Computed values

[r2SCAN+U+rVV10] copper iron oxide CuFeO₃ (R3̄): density ρ = 5.74 g cm⁻³, energy relative to the most stable decomposition products = 29 meV per atom
[a fit to the RPA's screening (on r2SCAN's bands)] In4Sb2S9 (P21/m): inverse screening length = 1.24 Å⁻¹